Calculated properties

Calculations on H₂HfSe (Pmn2₁) (under uniaxial strain of +1% in the [100] direction) with r2SCAN yield a longest H–neighbour distance in the first coordination sphere of 2.181 Å and a mean ε_trans of -0.164 %.